crystalline Ti3VN4 gate electrode on amorphous ZrO2 | r2SCAN with HSE06 band edges (remark: a learned potential made the glass; doubtful) | barrier height ΦBp 4.136 eV
crystalline Mo3NbN4 gate electrode on amorphous Al2O3 | r2SCAN with HSE06 band edges (remark: a learned potential made the glass; doubtful) | barrier height ΦBp 4.582 eV
Ni3Sc gate electrode on amorphous Al2O3 | r2SCAN with HSE06 band edges (remark: a learned potential made the glass; doubtful) | barrier height ΦBp 4.501 eV
crystalline TiC gate electrode on amorphous Al2O3, interfacial oxygen 4.5 nm⁻² | r2SCAN with HSE06 band edges (remark: a learned potential made the glass; doubtful) | barrier height ΦBp 4.674 eV
crystalline NbN on amorphous HfO2 with 4.5 O/nm² between them | r2SCAN with HSE06 band edges (remark: a learned potential made the glass; doubtful) | barrier height ΦBp 3.032 eV
film of amorphous Tb2Ti2O7 on GaN | r2SCAN with hybrid band edges (remark: a learned potential made the glass; 4f levels left out) | hole injection barrier 1.137 eV
Y3Co gate electrode on amorphous SiO2 | r2SCAN with HSE06 band edges (remark: a learned potential made the glass; doubtful) | barrier height ΦBp 6.027 eV
VTc(100) (Pm-3m) deposited on Bi2Se3O10(11-1) (C2/c) | r2SCAN+rVV10 with HSE06 band edges (remark: this method failed a lab check: a barrier's change between two metals on one substrate) | barrier height ΦBp 3.48 eV
Cu3Ti on amorphous Al2O3 | r2SCAN with HSE06 band edges (remark: a learned potential made the glass; doubtful) | barrier height ΦBp 4.56 eV
monolayer BiOCl on RuAl(110) | r2SCAN+rVV10 with HSE06 band edges (remark: this method failed a lab check: a barrier's change between two contacts, against spectra) | barrier height ΦBp 3.787 eV
film of amorphous AlScO3 on GaN | r2SCAN with hybrid band edges (remark: a learned potential made the glass) | hole injection barrier 1.25 eV
crystalline Nb3Ni gate electrode on amorphous ZrO2, interfacial oxygen 7 nm⁻² | r2SCAN with HSE06 band edges (remark: a learned potential made the glass; doubtful) | barrier height ΦBp 4.101 eV
crystalline RuW gate electrode on amorphous ZrO2, interfacial oxygen 7 nm⁻² | r2SCAN with HSE06 band edges (remark: a learned potential made the glass; doubtful) | barrier height ΦBp 3.117 eV
1L Bi2Se3 contacted by Ni(100) | r2SCAN+rVV10 with HSE06 band edges (remark: the sheet didn't stay whole; this method failed a lab check: a barrier's change between two contacts, against spectra) | barrier height ΦBp 1.507 eV
crystalline Ti3Ru gate electrode on amorphous HfO2, interfacial oxygen 4.5 nm⁻² | r2SCAN with HSE06 band edges (remark: a learned potential made the glass; doubtful) | barrier height ΦBp 4.208 eV
largely disordered Hf3Os gate electrode on amorphous HfO2, interfacial oxygen 2 nm⁻² | r2SCAN with HSE06 band edges (remark: a learned potential made the glass; doubtful) | barrier height ΦBp 4.399 eV
crystalline HfMo gate electrode on amorphous Al2O3 | r2SCAN with HSE06 band edges (remark: a learned potential made the glass; doubtful) | barrier height ΦBp 4.537 eV
CoSi(110) (P213) deposited on BiAlO3(11-20) (R3c) | r2SCAN+rVV10 with HSE06 band edges (remark: this method failed a lab check: a barrier's change between two metals on one substrate) | barrier height ΦBp 2.85 eV
crystalline Zr3TiN4 gate electrode on amorphous ZrO2, interfacial oxygen 4.5 nm⁻² | r2SCAN with HSE06 band edges (remark: a learned potential made the glass; doubtful) | barrier height ΦBp 3.671 eV
Y3Nb on amorphous SiO2 | r2SCAN with HSE06 band edges (remark: a learned potential made the glass; doubtful) | barrier height ΦBp 5.96 eV
crystalline Ir3Zr gate electrode on amorphous ZrO2, interfacial oxygen 7 nm⁻² | r2SCAN with HSE06 band edges (remark: a learned potential made the glass; doubtful) | barrier height ΦBp 3.066 eV
crystalline Ti3AlC4 on amorphous ZrO2 | r2SCAN with HSE06 band edges (remark: a learned potential made the glass; doubtful) | barrier height ΦBp 4.248 eV
Ti3Hf on amorphous HfSiO4 | r2SCAN with HSE06 band edges (remark: a learned potential made the glass; doubtful) | barrier height ΦBp 4.881 eV
crystalline Ta3Re on amorphous Al2O3 | r2SCAN with HSE06 band edges (remark: a learned potential made the glass; doubtful) | barrier height ΦBp 4.613 eV